| crystal | space group | case | theory | remark | result |
|---|---|---|---|---|---|
| zinc-blende ZnS | F-43m, #216 | sulfur vacancy defect, net spin 0 μB at charge 0 and 1 μB at charge -1 | DFT-r2SCAN | this method missed its lab check | transition level ε(-/0) measured from the VBM 2.47 eV; transition level ε(-/0) measured down from the CBM 0.24 eV |
| baddeleyite (zirconia) | - | pair made of a substitutional nitrogen impurity at the oxygen site and a substitutional magnesium impurity at the zirconium site, in its lowest form at each charge | DFT-r2SCAN | its two charges lie on unlike sites or axes; not checked against measurements | transition level ε(0/+) measured from the VBM 1.45 eV; dε(+1/0)/dP, referenced to the VBM -7 meV/GPa; pressure coefficient of the (+1/0) transition level relative to the conduction band, as depth below the CBM 8 meV/GPa |
| monoclinic HfO2 | P21/c | C on O's site next to La on Hf's site, on the O site with 4 Hf neighbours at a mean 2.20 Å, net spin 0 μB at charge -1 and 1 μB at charge -2, in a metastable form at charge -2 | HISS | this method missed its lab check | transition level ε(2-/-) measured from the VBM 4.51 eV; transition level ε(2-/-) measured down from the CBM 2.06 eV |
| B-Nb2O5 | C2/c | Pt on Nb's site | DFT-HSE06 | spin-orbit coupling matters here, and is left out; less sure for a partly filled d or f shell; the host's gap is unsure | transition level ε(-/0) measured from the VBM 1.49 eV; transition level ε(-/0) measured down from the CBM 2.59 eV |
| gallium arsenide | - | substitutional vanadium impurity at the gallium site, in its lowest form at each charge | DFT-HSE06 | - | transition level ε(-/0) measured from the VBM 1.20 eV; dε(0/-1)/dP, referenced to the VBM 16 meV/GPa; pressure coefficient of the (0/-1) transition level relative to the conduction band, as depth below the CBM 101 meV/GPa |
| GaAl7N8 (gallium aluminum nitride) | Cm, #8 | substitutional bismuth impurity at the aluminum site, an ordered alloy, on the 4b site with 4 N neighbours at a mean 1.89 Å | G₀W₀@r2SCAN + r2SCAN relaxation energies | spin-orbit coupling matters here, and is left out; a charge may not be stable; the host's gap may be too narrow; not converged with the cell's size; not checked against measurements | transition level ε(2-/-) measured from the VBM 5.31 eV |
| Zn4SeS3 | P-43m, #215 | substitutional vanadium impurity at the zinc site, an ordered alloy | DD-RSH-CAM | less sure for a partly filled d or f shell; this method missed its lab check | transition level ε(0/+) measured from the VBM 1.83 eV; transition level ε(0/+) measured down from the CBM 1.88 eV |
| anatase titanium dioxide | - | substitutional nitrogen impurity at the oxygen site, net spin 1 μB at charge +6 and 0 μB at charge +5, in a metastable form at charge +5 | DD-r2SCAN | it has rearranged away from the named sites; one charge is never the lowest (negative U); an unsure charge correction | transition level ε(5+/6+) measured from the VBM 1.83 eV; transition level ε(5+/6+) measured down from the CBM 2.14 eV |